Calculated properties

Formula, Space group, System, Method, Remark, Result
LiZnTiWO6, R3, -, r²SCAN+rVV10, the magnetic order is undecided, magnetic moment 0.1 μ_B/atom
Ag2AlBTe4, "I-4, No. 82", -, r2SCAN, -, compression modulus 54 GPa
ThBeB3, "P4/mbm, No. 127", -, "phonons alone in r²SCAN, at 300 K", -, r2SCAN electron mean free path at 300 K 17.1 nm
Ca7LaPt2, "C2, No. 5", -, r2SCAN, -, magnetic moment 0.0 μ_B/atom
PbTe3(1 0 2) slab, "P4/mmm, No. 123", -, r²SCAN+rVV10, -, specific surface energy 0.3 J m-2
ErHg2, P6/mmm, (11-22) surface, r2SCAN, -, specific surface energy 0.9 J m-2
ReO3F, "P2/c, No. 13", -, HSE06, -, calculated band gap 4.5 eV
LiCdAl3P4, "P-4m2, No. 115", -, HSE06, -, calculated band gap 1.8 eV
Pt3Zn2Ga, "Pmmm, No. 47", -, optB86b-vdW, -, enthalpy of formation -0.6 eV atom⁻¹
Cu3AgP8, "P21, No. 4", -, PBEsol, -, mass density 4.66 g/cm^3; ΔE vs. competing phases 12 meV per atom
MgSi2P2Cl2, "R3m, No. 160", -, r²SCAN+rVV10, -, magnetic moment 0.0 μ_B/atom
HgIn, "I41md, No. 109", -, "r²SCAN, for the best-conducting or the mean polarisation", -, energy of the first plasmon for the polarisation of highest conductivity or averaged over polarisations 9.73 eV